Computed values

Calculations on YAuZn (space group P63/mmc, #194) with r²SCAN yield a closest Au–Zn contact distance of 2.61 Å and a closest Y–Au contact distance of 3.14 Å.

With r²SCAN, we obtain for RuAsSe (space group P21/c, #14) a closest Ru–Se contact distance of 2.43 Å and a closest Ru–As contact distance of 2.49 Å.

With r²SCAN+U, we obtain for Li3Fe3O8 (space group C2/m, #12) a closest Fe–O contact distance of 1.86 Å and a closest Li–O contact distance of 1.91 Å.

With r²SCAN+rVV10, we obtain for Sr(SH)2·2H2O (space group C2/m, #12) a closest O–H contact distance of 0.98 Å, a closest H–S contact distance of 1.35 Å and a closest Sr–O contact distance of 2.56 Å.

With r²SCAN+rVV10, we obtain for La4SbAs3 (space group Pmmm, #47) a closest La–As contact distance of 3.06 Å and a closest La–Sb contact distance of 3.14 Å.

Calculations on LaMgAl4 (space group P6/mmm, #191) with r²SCAN yield a smallest aluminum–aluminum separation d_min of 2.66 Å, a closest Mg–Al contact distance of 3.02 Å and a closest La–Al contact distance of 3.36 Å.

With r²SCAN+U, we obtain for Co3Mn3Ti2O16 (space group Cm) a closest Co–O contact distance of 1.85 Å, a closest Ti–O contact distance of 1.87 Å and a closest Mn–O contact distance of 1.88 Å.

With r²SCAN, we obtain for Mg8RuGa2 (space group C2/m) a closest Mg–Ru contact distance of 2.69 Å and a closest Mg–Ga contact distance of 2.79 Å.

With r²SCAN, we obtain for Ba(SeH)F (space group Amm2) a closest H–Se contact distance of 1.47 Å and a closest Ba–F contact distance of 2.52 Å.

With r²SCAN, we obtain for Sr2La2MgTi3O12 (space group P21/c, #14) a closest Ti–O contact distance of 1.88 Å, a closest Mg–O contact distance of 2.02 Å, a closest La–O contact distance of 2.30 Å and a closest Sr–O contact distance of 2.54 Å.

Calculations on LaSc2Au4Zn (space group R-3m, #166) with r²SCAN yield a closest Au–Zn contact distance of 2.66 Å, a closest Sc–Au contact distance of 2.76 Å and a closest La–Au contact distance of 3.24 Å.

With r²SCAN+rVV10, we obtain for Ba3Sn2As4 (space group P21/c, #14) a closest Sn–As contact distance of 2.59 Å and a closest Ba–As contact distance of 3.25 Å.

With r²SCAN, we obtain for RbPbNbO4 (space group P21/m, #11) a closest Nb–O contact distance of 1.80 Å, a closest Pb–O contact distance of 2.23 Å and a closest Rb–O contact distance of 2.80 Å.

Calculations on Ba2SrMg (space group P4/mmm, #123) with r²SCAN yield a closest Ba–Mg contact distance of 3.76 Å and a smallest strontium–strontium separation d_min of 4.41 Å.

With r²SCAN+rVV10, we obtain for La3AgGeTe7 (space group P63) a closest Ge–Te contact distance of 2.56 Å, a closest Ag–Te contact distance of 2.71 Å and a closest La–Te contact distance of 3.25 Å.

Calculations on Ni7GaP2 (space group I4/mmm) with r²SCAN yield a closest Ni–P contact distance of 2.19 Å, a closest Ni–Ga contact distance of 2.52 Å and a smallest nickel–nickel separation d_min of 2.52 Å.

With r²SCAN, we obtain for Ti9ZnAl2 (space group P4/mmm, #123) a smallest titanium–titanium separation d_min of 2.84 Å, a closest Ti–Zn contact distance of 2.84 Å and a closest Ti–Al contact distance of 2.85 Å.

Calculations on YAg8In3 (space group P3m1) with r²SCAN yield a smallest silver–silver separation d_min of 2.72 Å, a closest Ag–In contact distance of 3.17 Å and a closest Y–Ag contact distance of 3.23 Å.

With r²SCAN+rVV10, we obtain for PbEuTe2 (space group P4/mmm) a closest Eu–Te contact distance of 3.26 Å and a closest Pb–Te contact distance of 3.26 Å.

Calculations on Ag3HgCl6 (space group P21/c, #14) with r²SCAN+rVV10 yield a closest Ag–Cl contact distance of 2.54 Å and a closest Hg–Cl contact distance of 2.56 Å.

Calculations on KFeNp2S4 (space group Cmcm, #63) with r²SCAN yield a closest Fe–S contact distance of 2.35 Å, a closest Np–S contact distance of 2.78 Å and a closest K–S contact distance of 3.14 Å.

With r²SCAN, we obtain for Pd5Zn2 (space group C2/c, #15) a closest Pd–Zn contact distance of 2.59 Å.

With r²SCAN, we obtain for Rb2Ca(CO3)2 (space group R-3m) a closest C–O contact distance of 1.29 Å, a closest Ca–O contact distance of 2.33 Å and a closest Rb–O contact distance of 2.91 Å.

Calculations on C6H7N3 (space group P21/c) with r²SCAN+rVV10 yield a closest C–H contact distance of 1.08 Å, a closest C–N contact distance of 1.16 Å and a smallest carbon–carbon separation d_min of 1.40 Å.